{"formula": "cubic lead strontium titanium oxide (PbSrTi2O6)", "sg": "Fm-3m", "xc": "revPBE", "calculated minimum direct band gap [eV]": 2.007}
{"formula": "monoclinic magnesium zinc cadmium oxide (Mg3Zn2CdO6)", "sg": "Pm", "case": "-0.8% uniaxial strain along [010]", "xc": "vdW-DF-C09", "calculated minimum direct band gap [eV]": 1.216}